Calculated properties

r2SCAN-D4//ωB97X-D3(BJ) run on reactant complex of the gas-phase ligand exchange Pt(acac)2 + AlCl3 → Pt(acac)Cl + Al(acac)Cl2, singlet; acac: acetylacetonate (remark: not checked against measurements) finished: enthalpy change from the free reactants at 298 K = -116.8 kJ mol⁻¹
r2SCAN+rVV10 run on clean (0001) surface of ruthenium, reaction CCTBA → C12H9Co2O6* + H* (by C-H scission; CCTBA = dicobalt hexacarbonyl tert-butylacetylene), 1.01 nm² cell finished: Bader charge on the reacting C atom in the transition state = -0.46 e, Bader charge on the reacting H atom in the transition state = -0.05 e
LAK on r2SCAN geometries run on a-InGaZnO (In:Ga:Zn = 1:2:1), O atom (bonded to 2 In and 1 Ga; 3.78 Å from the defect) at interstitial H (charge -1; as a hydroxyl; nearest metals Ga at 2.4 Å, In at 2.5 Å, Ga at 2.8 Å, Ga at 2.9 Å and In at 3.0 Å) (remark: such values missed their lab check; a learned potential made the glass; it may ionize in a larger cell; metals trap two of the electrons, and in HSE06 such forms are almost never as stable as charge +1; includes a lasting rearrangement of the glass) finished: ¹⁷O quadrupolar coupling constant C_Q = 4.66 MHz
transition-state theory on HSE06-D3(BJ)//r2SCAN+rVV10 run on amorphous Si3N4 with 4.3 NH2 and 4.3 NH per nm², carrying the product of Ru(tmm)(CO)3 → Ru(tmm)(CO)2* + CO, reaction Ru(tmm)(CO)2* + H2 → Ru(tmm)(CO)2(H2) (which leaves the surface), 1.16 nm² cell, gas at 10 Pa (remark: not checked against measurements; its edge-sharing tetrahedra may be unusually reactive; one patch of a glass that a learned potential made; the slab has a lower form) finished: Arrhenius activation energy of the gaseous product's desorption step, 250 °C = 0.72 eV, log10(k_des/s⁻¹) of the gaseous product at 250 °C = 10.8
r2SCAN+rVV10 run on yttrium substituting for aluminum at the 180-degree domain wall on (10-10) in wurtzite AlN, the zigzag inversion boundary IDB*, at -2% biaxial strain across the polar axis, charge 0, one defect per 92 Å² of wall finished: shortest bond length of Y at its most favorable position at the domain wall = 2.13 angstrom, QTAIM (Bader) net charge of Y at its lowest-energy position at the domain wall = 1.94 e, shortest Y bond length in the preferred domain = 2.13 angstrom, net atomic charge of Y from Bader analysis, preferred domain = 1.94 e
rev-vdW-DF2 run on NO/Mo(111) adsorption system (remark: this method missed its lab check on binding energies) finished: adsorption Gibbs free energy ΔG_ads(T, p) at T = 200 °C and p = 10 Pa, harmonic approximation = -2.31 eV, adsorption Gibbs free energy ΔG_ads(T, p) at T = 300 °C and p = 10 Pa, harmonic approximation = -2.05 eV, adsorption Gibbs free energy ΔG_ads(T, p) at T = 400 °C and p = 10 Pa, harmonic approximation = -1.80 eV
ωB97M-V/SMD//B3LYP-D4 with 12 explicit outer waters run on [Pd(C2H4NO2)(H2O)2]⁺ in aqueous solution, square planar, singlet, ligand bound by 1 amine N and 1 carboxyl O; ligand, in any protonation state: glycinate finished: total IAO charge on the outer water molecules = 0.27 e
r2SCAN+rVV10 run on hydrogenated amorphous silicon carbonitride (SiCN:H) with 39% H (modelled as Si36N22C28H54), one NO molecule, at one cell's bottleneck, centred 1.97 Å from the nearest atom of the undisturbed glass, closest contact N to H 2.09 Å (remark: the glass is a bond-switching model; the search can miss sites where the gas takes an electron or reacts) finished: jump distance = 1.7 angstrom, maximum net displacement of a glass atom in the jump over the barrier = 0.5 angstrom, hopping barrier for that one jump from its shallower minimum, using coarser settings = 0.10 eV, energy barrier for that single jump from its lower-energy side at coarser settings = 0.14 eV
transition-state theory on r2SCAN+rVV10 run on organosilicate glass (SiCOH) with CH2 as a quarter of its bridges (modelled as Si32C16O48H32), one Ne atom, at one cell's bottleneck, in a ring of 7 Si and 7 O atoms, centred 2.46 Å from the nearest atom of the undisturbed glass, closest contact Ne to O 2.57 Å (remark: not checked against measurements; the glass is a bond-switching model; uncertain by an order of magnitude or more; a real film may be far more permeable) finished: log₁₀ gas permeability in mol·m/(m²·s·Pa), that cell, dilute limit, 25 °C = -15.2, log₁₀ gas permeability in mol·m/(m²·s·Pa), that cell, dilute limit, 200 °C = -14.6, log₁₀ gas permeability in mol·m/(m²·s·Pa), that cell, dilute limit, 400 °C = -14.3
LC-ωPBE-D3(BJ)/SMD//B3LYP-D4 run on reaction of HCl with In(OH)2(H2O)–PH2 (model compound for InP) that cleaves the In–P linkage in aqueous solution, 3 further explicit waters, etchant at 1 mol/L, its parts already together, a path on which the metal first binds the new group (remark: this method missed its lab check; the change with temperature is unreliable; the metal has fewer neighbors than in many solids, so may react far more easily than its film; the metal may hold too few waters; ωB97M-V's barriers on metals are below measured ones) finished: log10 of the pseudo-first-order Eyring rate constant per bond in s⁻¹ at 80 °C and 1 mol/L preassociated etchant = 0.9
HSE06 on r2SCAN geometries run on amorphous oxide of Ga and Zn in the atomic ratio 5:1, O atom (bonded to 3 Ga; to 3 Ga and 1 Zn without the defect; 2.51 Å from the defect) at an O vacancy holding one H (charge -1; as H on metal; the missing O was bonded to 3 Ga; nearest metals Ga at 1.3 Å, Ga at 2.0 Å, Ga at 2.4 Å, Ga at 3.0 Å and Ga at 3.5 Å) (remark: such values missed their lab check; a learned potential made the glass; metals trap two of the electrons, and in HSE06 such forms are almost never as stable as charge +1) finished: ¹⁷O quadrupolar coupling constant C_Q = 5.30 MHz
HSE run on zirconium-doped Pca2_1 HfO2 (25% of cation sites) with the dopants filling neighbouring cation planes perpendicular to the polar c axis successively, stress-free, Hf24Zr8O64 cell, single domain, axis 1 the long one and 3 along the polarization as counted from fluorite (remark: not checked against measurements) finished: elastic constant C44 = 97 GPa, elastic constant C55 = 90 GPa, elastic constant C66 = 133 GPa
r²SCAN run on α-quartz SiO2 (P3221), Cd on Si's site, net spin 0 μB at charge 0 and 1 μB at charge -1 (remark: it has rearranged away from the named sites; a lower electronic state was found; one vibration describes it poorly; such values missed their lab check) finished: mean number of phonons emitted (Huang–Rhys factor) on relaxing in charge state 0 from the charge -1 geometry = 28, effective phonon energy at charge 0, 0/-1 configuration coordinate = 31 meV, mean number of phonons emitted (Huang–Rhys factor) on relaxing in charge state -1 from the charge 0 geometry = 160, effective phonon energy at charge -1, 0/-1 configuration coordinate = 29 meV
r²SCAN run on low-density amorphous InGaZnO4 (5.53 g/cm³), O atom (neighbours Zn at 1.98 Å (which has 5 O), Zn at 1.99 Å (4 O), Zn at 2.04 Å (4 O), In at 2.05 Å (5 O)), defect-free, quenched sample 8 (remark: not checked against measurements; a learned potential made the glass) finished: O 1s binding energy shift in the initial-state approximation, relative to the O mean in the pristine film = 0.12 eV
rev-vdW-DF2 run on As_Nb in Nb(110) (site depth 2.2 Å) (remark: this method missed its lab check on pure metals) finished: formation energy of substitutional As at the Nb site relative to AsH3(g) − 3/2 H2(g) and Nb(s) = -1.39 eV, segregation energy ΔE_seg referenced to a like site 4.6 Å beneath the surface (negative values favour this site) = 0.54 eV
RPA@PBEsol//r2SCAN+rVV10 run on pyridine adsorbed on a free monolayer of MoS2, coverage 0.72 per nm², intact (remark: not checked against measurements) finished: ΔE_ads (negative means binding) = -0.41 eV